DFT results

Formula & Space group & Theory & Result \\
\hline
Ag$_{2}$Au$_{4}$Sn$_{3}$ & C2/m, #12 & r²SCAN & interband ε2 (3 eV) 10; interband ε2 (5 eV) 4.4 \\
ordered AgGa$_{2.5}$Al$_{2.5}$ & C2/m, #12 & r²SCAN & interband ε2 (3 eV) 8.2; interband ε2 (5 eV) 1.9 \\
Sc$_{5}$Rh$_{2}$ & C2/c, #15 & r²SCAN & interband ε2 (3 eV) 14; interband ε2 (5 eV) 7.2 \\
BaPd$_{3}$In & Imma, #74 & r²SCAN & interband ε2 (3 eV) 9.4; interband ε2 (5 eV) 3.8 \\
Ca$_{5}$LaS$_{6}$ & C2/m, #12 & r²SCAN & interband ε2 (0.5 eV) 0.10; interband ε2 (0.75 eV) 0.03; interband ε2 (1 eV) 0.02; interband ε2 (1.25 eV) 0.06; interband ε2 (1.5 eV) 0.40; interband ε2 (2 eV) 0.20 \\
MgNbGe & P4/nmm, #129 & r²SCAN & interband ε2 (3 eV) 19; interband ε2 (5 eV) 12 \\
ZrPd$_{6}$Pt$_{2}$ & C2/m, #12 & r²SCAN & interband ε2 (0.5 eV) 97; interband ε2 (0.75 eV) 67; interband ε2 (1 eV) 52; interband ε2 (1.25 eV) 45; interband ε2 (1.5 eV) 39; interband ε2 (2 eV) 22 \\
La$_{4}$Ir$_{2}$S & C2/m, #12 & r²SCAN & interband ε2 (0.5 eV) 38; interband ε2 (0.75 eV) 26; interband ε2 (1 eV) 28; interband ε2 (1.25 eV) 17; interband ε2 (1.5 eV) 11; interband ε2 (2 eV) 6.5 \\
SrAuSi & P213 & r²SCAN & interband ε2 (3 eV) 12; interband ε2 (5 eV) 4.5 \\
La2IrPdAs2O2 & P-4m2 & r²SCAN & interband ε2 (3 eV) 8.3; interband ε2 (5 eV) 5.8 \\
Zr2AsN & P63/mmc & r²SCAN & interband ε2 (0.5 eV) 53; interband ε2 (0.75 eV) 48; interband ε2 (1 eV) 39; interband ε2 (1.25 eV) 29; interband ε2 (1.5 eV) 25; interband ε2 (2 eV) 18 \\
Ca$_{2}$MgIr$_{4}$Ge$_{3}$ & P$\bar{4}$m2, #115 & r²SCAN & interband ε2 (3 eV) 12; interband ε2 (5 eV) 5.9 \\
Mg$_{5}$InSn$_{2}$ & Immm, #71 & r²SCAN & interband ε2 (3 eV) 12; interband ε2 (5 eV) 2.0 \\
Sr$_{2}$CaAg$_{9}$ & R$\bar{3}$m, #166 & r²SCAN & interband ε2 (3 eV) 2.3; interband ε2 (5 eV) 4.1 \\
LaAu4Cd2 & I4/mmm & r²SCAN & interband ε2 (0.5 eV) 58; interband ε2 (0.75 eV) 38; interband ε2 (1 eV) 26; interband ε2 (1.25 eV) 24; interband ε2 (1.5 eV) 25; interband ε2 (2 eV) 22 \\
Mg$_{2}$ZrIn$_{4}$Sn & I4/mmm, #139 & r²SCAN & interband ε2 (3 eV) 14; interband ε2 (5 eV) 4.3 \\